According to DFT (r2SCAN), amorphous silicon aluminum oxide (Al/(Si+Al) = 0.17) (remark: a learned potential made the glass) has a static k value of 4.25.

According to DFT (r2SCAN), amorphous Sn–Ge–Se (10 at.% Sn, 26 at.% Ge and 64 at.% Se) (remark: a learned potential made the glass) has a static k value of 11.0.